Calculated properties

crystal; symmetry; case; method; remark; result
bare (110) face of tungsten; -; "reaction [C4H4S]* + Mo(CO)6 → [C4H4S]Mo(CO)5* + CO at a full inhibitor layer of thiophene (bound by thiophene → C4H4S*; 2.7 per nm²), 1.48 nm² periodic slab, gas held at 10 Pa"; transition-state theory on r2SCAN+rVV10; "not checked against measurements; from a constrained structure, not a true saddle; other bonds change too; the top may be a constrained point on the way into the layer; with estimated vibrations"; log10 of the reverse rate constant in s⁻¹ at 250 °C -10.4
fluorinated In2O3(111) surface of the bixbyite phase at a F coverage of 3.4 nm⁻²; -; reaction In(acac)* + F* + Sn(acac)2(g) → In(acac)2* + SnF(acac)(g) at a top In atom (originally bonded to 3 O and 3 F), lateral cell area of 1.78 nm²; r2SCAN+rVV10; "not checked against measurements; a state may be metastable"; energy change on ligand uptake -0.01 eV
gas-phase reaction Sc(SiMe3)Cl2 → ScCl2 + SiMe3; -; -; PBE0-D3(BJ); not checked against measurements; "ΔH_diss(298 K) of the bond 208.2 kJ mol⁻¹; ΔS(298 K, 1 bar) for the reaction 152 J/(mol K)"
elementary step cyclo[CH(SiCl2)CHCHCHCH]_ads → Cp_ads + SiCl2_ads at the cobalt/silicon-terminated CoSi2(110) surface; -; -; rev-vdW-DF2; the saddle has no imaginary mode on a rigid slab; "Si–C distance in the transition state, breaking bond 2.51 Å; net atomic Bader charges summed over the adsorbate in the transition state -2.30 e; zero-point vibrational energy correction to the forward reaction barrier -0.03 eV"
metal–insulator–metal stack of a-SiO2 between TiN(001) electrodes, with 1.7 more O atoms per nm²; -; the stack's interface 1; LAK; "one small model of the interface; the same calculation in HSE06 failed its lab check on electron barriers"; hole Schottky barrier height at the metal/oxide interface 4.02 eV
adsorbed SiH3I on Si–Ti-terminated C54-TiSi2(131) (lattice constants ordered a < b < c); -; -; r2SCAN+rVV10//rev-vdW-DF2; "the same calculation in rev-vdW-DF2 missed its lab check on binding energies; some starts fell apart, so it may be short-lived"; "free energy of adsorption with harmonic vibrational contributions at 200 °C and 10 Pa -0.53 eV; free energy of adsorption with harmonic vibrational contributions at 300 °C and 10 Pa -0.28 eV; free energy of adsorption with harmonic vibrational contributions at 400 °C and 10 Pa -0.03 eV"
oxygen vacancy defect in an amorphous SiO2 capacitor with top and bottom Pt(111) electrodes; -; 1.7 Å from the outermost atomic plane of the electrode at interface 2, coordinated by 2 Pt and 1 Si, 9.9×10¹³ cm⁻²; HSE06; "one site in one model; run without spin"; defect-to-electrode electron transfer (Bader charge analysis) 1.00
AlMe2Cl adsorbed on α-cristobalite SiO2(101) with 4.9 single silanols per nm²; -; undissociated, 0.61 molecules/nm²; HSE06-D3//r2SCAN+rVV10; "the same calculation in r2SCAN+rVV10 missed its lab check; counts from the monomer, though the vapour can be largely dimers"; electronic adsorption energy ΔE_ads, exothermic negative -1.47 eV
adsorbate-free β-Si3N4(0001) surface; -; band of the symmetric C-H stretch of CH2 bonded to C and N (one mode per cell) at the reacting site after the step Hf(NEtMe)4 → Hf(NEtMe)3* + NEtMe*, lateral cell size 1.5 nm²; r2SCAN+rVV10; "such values missed their lab check in r2SCAN+rVV10; the product may have lower forms"; "harmonic vibrational wavenumber ν̃ 2883 cm-1; anharmonic wavenumber ν̃_anh (Morse approximation) 2743 cm-1; harmonic wavenumber with deuterium substituted for hydrogen 2097 cm-1"
4-atom In cluster on the bare GaN(10-10) surface; -; most stable structure located, not reacted with the substrate; r2SCAN+rVV10; this method missed its lab check; "Eb = [n E_adatom/slab − E_cluster/slab − (n − 1) E_slab]/n 0.36 eV; energy to remove one atom from the cluster as an isolated adatom 0.69 eV; per-atom atomization energy of the supported cluster, to free atoms and the bare surface 2.68 eV; dissociation energy into adsorbed 2-atom and 2-atom clusters 1.10 eV"
cubic Cu (copper); Fm-3m, No. 225; isolated 1.24 nm thick (111) slab, 6-layer slab; PBEsol on rescaled r2SCAN geometries; not checked against measurements; "excess energy with respect to bulk at 0 K 0.184 eV atom⁻¹; energy relative to bulk, normalised to the nominal surface area (T = 0 K) 1.61 J/m^2"
clean, unfunctionalized surface of amorphous Al2O3; -; reaction Hf(NEtMe)4 → Hf(NEtMe)3* + NEtMe* (Hf(NEtMe)4 = tetrakis(ethylmethylamido)hafnium), lateral cell area: 1.11 nm²; optB88-vdW//r2SCAN+rVV10; "not checked against measurements; one patch of a glass that a learned potential made"; reaction energy with the products still adsorbed, referenced to the separated reactants -3.50 eV
Si0.5Ge0.5(100)-2×1 with one H per dimer atom, post-adsorption of 1.6 HF/nm²; -; removal of one surface atom as GeH2(g), lateral cell area of 1.23 nm²; RPBE//r2SCAN+rVV10; "not checked against measurements; a rebuilt layer, which a real surface needn't reach; an upper bound; one random arrangement of the alloy"; minimum removal energy over the sites sampled, any ligands coming from the surface 2.90 eV
amorphous HfO2 with an areal OH density of 6.7 groups/nm²; -; reaction O-H* + Ta(NMe2)5 → O-Ta(NMe2)4* + HNMe2 (first ligand exchange), 1.19 nm² slab cell; HSE06-D3(BJ)//r2SCAN+rVV10; "r2SCAN+rVV10 missed its lab check on barriers; a barrierless path may exist; one patch of a glass that a learned potential made"; "transition state energy with respect to the isolated reactants -1.31 eV; energy barrier of the reverse surface reaction, from adsorbed products 0.64 eV; energetic span δE, max(Ej − Ei) with state j after state i, desorption included 0.15 eV"
reaction Co(tmeda)* → Co(CH3N(CH2)CH2CH2N(CH3)CH3)* + H* on Co/Si-terminated CoSi(100); -; tmeda: tetramethylethylenediamine; RPBE//rev-vdW-DF2; this method puts whole depositions too far uphill; energy of reaction with all species adsorbed separately -0.06 eV
the reaction Al(C2H5)2Cl* → Al(C2H5)Cl* + C2H5* on Al/Ni-terminated NiAl(110); -; -; optB88-vdW//rev-vdW-DF2; this method puts whole depositions too far uphill; energy of reaction with all species adsorbed separately 0.09 eV
second transition state for Si–O bond breaking in aqueous SiO2 etching by H2O with the aid of NH3 (cluster model Si(OH)F2-OSiH3); -; "3 further explicit waters, etchant at 1 mol/L, associative path; at this point: Si-O breaks"; ωB97M-V/SMD//B3LYP-D4; -; "Si(central)–O(leaving) Wiberg index 0.14; IAO charge on the central Si atom 2.01 e; charge of the departing O atom in the intrinsic atomic orbital basis -1.03 e"
an N dangling bond (backed by three Ga) near the interface of Al2SiO5 on GaN(0001); -; 1.2 Å into the GaN from interface 2, the N face, (000-1), of GaN against Al2SiO5; HSE06; "one site in one model; this method failed its lab check on Si and SiC"; thermodynamic charge-state transition energy (0/-1) from the valence band top of GaN 1.37 eV
amorphous SiO2 network averaging 1/6 OH group per Si atom (model stoichiometry Si36O75H6); -; reaction Si-OH + H2O → Si-OH + H2O of one molecule with one Si-OH bond, at one 1.62 Å bond picked as typical, with the attacked Si bonded to 4 O, and the leaving O to 1 H and 1 Si at an angle of 118° to the bond, with the molecule beside it, before it reacts; r2SCAN+rVV10; the glass is a bond-switching model; "distance of the departing oxygen atom from the attacked silicon atom 1.64 Å; d(Si–O) between the attacked atom and the O from the molecule 3.43 Å; distance between the attacking molecule's oxygen and the transferring hydrogen 0.98 Å; r(leaving O···transferred H) 1.77 Å"
transition state of the gas-phase oxidative addition IrCp(CO) + CH4 → IrH(CH3)Cp(CO); -; on the S = 1 surface; ωB97X-D3(BJ); -; "distance between the C and H atoms of the bond being broken 1.58 Å; MBO of the breaking C–H bond 0.36; incipient Ir–C bond distance 2.22 Å; MBO of the forming Ir–C bond 0.56; incipient Ir–H bond distance 1.60 Å; MBO of the forming Ir–H bond 0.63"
Mg2Cu; Fddd; with a the shortest axis and c the longest; GGA-PBEsol; not checked against measurements; "square of the intraband plasma energy along the a axis 40.5 eV²; square of the intraband plasma energy along the b axis 33.8 eV²; squared Drude plasma frequency (ħω_p)² along c 28.6 eV²"
gas-phase dissociation Sn(tBu) → Sn + tBu; -; -; CCSD(T)//ωB97X-D3(BJ); "not checked against measurements; an atom's spin-orbit lowering may be too small"; bond dissociation energy D_0 1.83 eV
parallel-plate capacitor of wurtzite-type Al0.67Sc0.33N(0001) with both Pt(111) plates grounded; -; 8 cation planes thick, ordered alloy with zigzag chains of the rarer cation, fcc Pt strained to fit the film, abrupt single-domain model, with 1/3 N removed and 1/3 O added for each outermost cation at its top interface, polarized toward the top interface; r2SCAN+rVV10; the same calculation in HSE06 missed its lab check; "φBn at the interface where P points from the electrode into the film 1.80 eV; n-type SBH (polarization into the interface) 1.47 eV; hole barrier Φh at the interface with negative bound polarization charge 1.42 eV; Schottky barrier for holes ΦBp (P toward the contact) 1.75 eV"
orthorhombic barium aluminum silicide (BaAl2Si2); Cmcm, No. 63; b > c > a; r²SCAN; -; "a 4.329 Å; b-axis lattice constant 10.781 Å; unit-cell parameter c 10.266 Å"